DFT results

CsNiPd4As3 [Cmcm]
functional: r²SCAN
total magnetic moment per atom: 0.00 μB per atom

F4Fe2NiO2 [#12]
functional: PBE
total magnetic moment per atom: 0.00 μB per atom

F6FeSc [#225]
functional: r²SCAN
total magnetic moment per atom: 0.00 μB per atom

Ba9Mn2O9 [#139]
functional: r²SCAN
total magnetic moment per atom: 0.00 μB per atom

TiAl3-type InPd3
functional: r²SCAN
total magnetic moment per atom: 0.00 μB per atom

Fe3NiP2 [Pmn21]
functional: PBE
total magnetic moment per atom: 0.66 μB per atom

Co2O6PtSr [#149]
functional: r²SCAN+U
total magnetic moment per atom: 0.00 μB per atom

K4Sb3Zn3 [#160]
functional: r²SCAN+rVV10
total magnetic moment per atom: 0.00 μB per atom

Lu3BiO6 [Ibca]
functional: r²SCAN
total magnetic moment per atom: 0.00 μB per atom

GeMnRu2 [#63]
functional: r²SCAN
total magnetic moment per atom: 0.00 μB per atom

Al3CdLa2 [#51]
functional: r²SCAN
total magnetic moment per atom: 0.00 μB per atom

Cu2GaInS4 [#82]
functional: PBE
total magnetic moment per atom: 0.00 μB per atom

ZnCl2 [Pbcn]
functional: r²SCAN
total magnetic moment per atom: 0.00 μB per atom

F6MnSn2 [#84]
functional: r²SCAN+U
total magnetic moment per atom: 0.00 μB per atom

LiMn2O8P2 [#5]
functional: r²SCAN+U
total magnetic moment per atom: 0.69 μB per atom

YICl [P21/m]
functional: r²SCAN+rVV10
total magnetic moment per atom: 0.00 μB per atom

K2NiF4-type cesium tetrachlorocadmate [#139]
functional: HSEsol
total magnetic moment per atom: 0.00 μB per atom

TiF2 (titanium difluoride) [#136]
functional: r²SCAN+U
total magnetic moment per atom: 0.00 μB per atom

LaLiS2 [#156]
functional: r²SCAN+rVV10
total magnetic moment per atom: 0.00 μB per atom

Cu2HfK2S4 [#132]
functional: PBE
total magnetic moment per atom: 0.00 μB per atom

FeS [P42/mmc]
functional: r²SCAN
total magnetic moment per atom: 0.00 μB per atom

ClGa4La3 [#140]
functional: r²SCAN
total magnetic moment per atom: 0.00 μB per atom

BiCs2In [#57]
functional: r²SCAN
total magnetic moment per atom: 0.00 μB per atom

Ba3Zn2Sb2Te2 [R-3m]
functional: r²SCAN+rVV10
total magnetic moment per atom: 0.00 μB per atom

F4PdRa [#131]
functional: r²SCAN+rVV10
total magnetic moment per atom: 0.00 μB per atom

NiPRh [#62]
functional: r²SCAN
total magnetic moment per atom: 0.00 μB per atom

AsCeTe [#62]
functional: r²SCAN
total magnetic moment per atom: 0.33 μB per atom

CsF4Pd [#74]
functional: r²SCAN
total magnetic moment per atom: 0.00 μB per atom

Ag3Sc [#221]
functional: r²SCAN
total magnetic moment per atom: 0.00 μB per atom

Zr2C (dizirconium carbide) [#164]
functional: rev-vdW-DF2
total magnetic moment per atom: 0.00 μB per atom

Cs3IO3Pb [#176]
functional: r²SCAN
total magnetic moment per atom: 0.00 μB per atom

Rb3CoS3 [C2/m]
functional: r²SCAN
total magnetic moment per atom: 0.00 μB per atom